Q: What does hybrid DFT (HSE06) give for spinel CdSc$_{2}$S$_{4}$?
A: The magnetic moment per atom is 0.0 Bohr magnetons per atom.

Task: estimate the r2SCAN+rVV10 result for CaZrTi2O7 (space group P-1).
Answer: E$_{form}$ -3.6 eV/atom
Measurements on CaZrTi2O7 (zirconolite, C2/c) find a formation enthalpy of -3713.8 kJ/mol (298.15 K, oxide melt solution calorimetry).

Task: estimate the hybrid DFT (HSE06) result for ScAlCO (space group P6$_{3}$mc).
Answer: calculated bandgap energy 2.2 eV

Task: estimate the r2SCAN, of the electrons alone, at long wavelengths result for SmInS$_{3}$ (space group Pnma).
Answer: birefringence 0.048 and index of refraction 2.908

Q: What does perturbation theory (r2SCAN) give for Ge2SeS (space group P21/m)?
A: The ε$_{∞}$ (AMSET input) is 11.8.

Q: What does Boltzmann equation in r2SCAN give for Ga2Ge2Se5 (space group Pna21)?
A: The fraction of the phonon thermal conductivity carried by interband tunneling at 300 K (r2SCAN BTE) is 6.43 %, the κ$_{ph}$ anisotropy (most conductive over least conductive direction) at T = 300 K in r2SCAN is 1.68, the r2SCAN phonon thermal conductivity κ$_{ph}$ in the direction of poorest heat conduction at 300 K is 1.53 W/mK, the average frequency-normalised phonon broadening at 300 K at the r2SCAN level is 1.1 % and the average κ$_{L}$ at 300 K (BTE, r2SCAN) is 2.07 W/mK.

Q: What does DFT (r2SCAN) give for GdNi7O12 (space group Im-3)?
A: The atomic volume is 9 Å3/atom.

Q: What does r2SCAN with the coupling to phonons give for Sc$_{2}$Ni$_{2}$Zn (space group P4/m) (spin-orbit: if heavy)?
A: The γ (r2SCAN, with SOC correction if any) is 11.79 mJ/(mol K²).